Calculated properties

We ran hybrid DFT (HSE06) on the (S_O + Zr_Hf) complex in m-HfO₂ (charge -1, spin 1/2, on the O site with 3 Hf at a mean 2.08 Å, about C1 symmetry, nucleus: Hf with 7 O at 2.05 to 2.25 Å, 3.49 Å from the atom with the most spin) (remark: hardly checked against measurements for such a metal; the isotropic part lacks core polarization) and found that its isotropic ¹⁷⁷Hf hyperfine coupling a is 7.14 MHz and its axial ¹⁷⁷Hf hyperfine coupling b (A∥ = a + 2b) is -0.28 MHz.
We ran DD-PBE0 on HSE06 geometries on the (Ti_Hf + Y_Hf) complex in ZrHfO₄ (space group #7) (polar orthorhombic phase, Hf and Zr in alternate (001) planes, charge 0, spin 1/2, about C1 symmetry, nucleus: Hf with 7 O at 2.09 to 2.21 Å, 2.13 Å from the atom with the most spin) (remark: hardly checked against measurements for such a metal; a lower, rearranged state exists; the isotropic part lacks core polarization) and found that its isotropic ¹⁷⁷Hf hyperfine coupling a is -16.3 MHz and its axial ¹⁷⁷Hf hyperfine coupling b (A∥ = a + 2b) is -0.47 MHz.
When the Mn_Hf defect in zircon-type HfSiO₄ (charge -1, spin 2, about C2v symmetry, nucleus: Hf with 8 O at 2.01 to 2.28 Å, 3.64 Å from the atom with the most spin, mean of 2 alike) is calculated with DD-PBE0 on HSE06 geometries (remark: hardly checked against measurements for such a metal; the isotropic part lacks core polarization), the isotropic ¹⁷⁷Hf hyperfine coupling a is 0.61 MHz and the axial ¹⁷⁷Hf hyperfine coupling b (A∥ = a + 2b) is 0.12 MHz.